Simulation summary

## SZn₂Zr₄ (100) surface [C2/m], 8.9 Å film
LDA results
remark: doubtful: it includes the strain energy of another functional's geometry
specific surface energy: 2.1 J m-2

## CuKO₂ (100) surface [Cmcm], 6.7 Å film
PBEsol results
IP: 3.8 eV

## Sc2Ag2C, (11-20) film, about 10 Å thick (on the ordered crystal's own axes), with Hf for the outermost Sc
r²SCAN results
density of electronic states g(E) within roughly 0.2 eV on either side of the Fermi level: 0.523 states/eV per atom

## O₄SiZn₂ (100) surface [I4̄2m], 11.8 Å film
HLE17 results
IP: 9.4 eV

## clinopyroxene CaGe₂O₆Zn
r²SCAN results
computed largest gap near EF: 3.287 eV
computed HOMO-LUMO gap: 3.287 eV

## AgNiPt₄ [P4/mmm]
EAM (force field) results
shear modulus (VRH average): 54.33 GPa
Young's modulus E in the Hill approximation: 149.2 GPa
single-crystal elastic constant C11: 331.0 GPa
single-crystal elastic constant C12: 159.3 GPa
single-crystal elastic constant C13: 171.8 GPa
single-crystal elastic constant C33: 189.7 GPa

## beta-W-type InNb₃, rhenium incorporated on the indium sublattice, 1 in 8
r2SCAN+SOC results
remark: doubtful: it includes the strain energy of another functional's geometry
substitution energy E_sub: -0.9 eV

## In₂Ni₄Sr [I4/mcm], aluminum incorporated on the indium sublattice, 1 in 8
r²SCAN results
a: 7.810 Å
c-axis length: 7.723 Å
⟨dNN⟩ (dopant site, 8-fold coordination): 2.512 Å
ΔV_atom/V_atom: -3.139 %